Calculated properties

DFT (r2SCAN) predicts that Li2MgCl4 (lithium magnesium chloride) (space group Fd-3m, no. 227) has an atomic volume of 20.5 Å³/atom.
DFT (r2SCAN) gives the (110) surface plane of AlRhF6 (aluminum rhodium fluoride) (space group Imma, no. 74) an adsorption energy of CO calculated with this run's functional of -2.60 eV and an intramolecular bond distance in adsorbed CO of 1.132 angstrom.
MS2 predicts that Pd6SiAs (space group Pmc21, no. 26) has a formation energy per atom of -0.46 eV atom⁻¹.
hybrid DFT (HSE06) predicts that CaCdBe(SO4)F4 (space group I-4m2, no. 119) has a calculated bandgap energy of 6.58 eV.